Computed values

compound	space group	system	functional	remark	result
La2Rh2Pd4B	P4/mmm	Pt substituting for Pd (13-fold site), 1 in 16	HSE12s	doubtful	D(E) averaged from about 0.4 eV below to about 0.4 eV above EF 0.146 states/eV per atom
α-TiCr2	-	substitutional sodium on the titanium site, substitution level 1/8	BLYP	-	D(E) averaged from about 0.4 eV below to about 0.4 eV above EF 1.041 states/eV per atom
Ba5La3S8	R-3m	substitutional bromine on the sulfur site (next to 4 Ba and 2 La), substitution level 1/16	HSE06 hybrid DFT	-	D(E) averaged from about 0.4 eV below to about 0.4 eV above EF 0.317 states/eV per atom
VSnGe	P3_212	-	PBEsol+SOC	-	D(E) averaged from about 0.4 eV below to about 0.4 eV above EF 0.638 states/eV per atom; maximum site-projected spin moment 0.311 Bohr magnetons; maximum absolute site-resolved orbital moment m_orb 0.000 Bohr magnetons
Ir4Ni2Pd3	Immm	-	DFT (PBEsol)	-	D(E) averaged from about 0.4 eV below to about 0.4 eV above EF 1.470 states/eV per atom; mixing enthalpy with respect to I4/mmm Ir4Ni5 and I4/mmm Ir4Pd5 28.94 meV atom⁻¹
Ba2PdCuP2	P-6m2	-	r2SCAN meta-GGA	doubtful	D(E) averaged from about 0.4 eV below to about 0.4 eV above EF 0.287 states/eV per atom
Ti3VAl2C2	P-3m1	-	BEEF-vdW	-	D(E) averaged from about 0.4 eV below to about 0.4 eV above EF 0.468 states/eV per atom
Nb6C5N	P-31m	neutral C vacancy (site 1 of 3), 36-atom cell	r2SCAN meta-GGA	-	D(E) averaged from about 0.4 eV below to about 0.4 eV above EF 0.413 states/eV per atom